{"formula": "Bi2Sb2SeSTe4", "case": "nanosheet", "xc": "PW91", "mixing enthalpy ΔH_mix with respect to BiSbSeTe2 and BiSbSTe2 in the same 2D structure [meV atom⁻¹]": -1.822}
{"formula": "Bi4Sb4SeS3Te8", "case": "sheet", "xc": "DFT-PBE", "remark": "doubtful: it includes the strain energy of another functional's geometry", "mixing enthalpy ΔH_mix with respect to BiSbSeTe2 and BiSbSTe2 in the same 2D structure [meV atom⁻¹]": -0.317}